DFT-PBEsol gives Ge2COS (space group Cc) (-1.5% biaxial strain in the (001) plane) (remark: doubtful) a hole effective mass mh* harmonically averaged over directions of 1.601 m_e.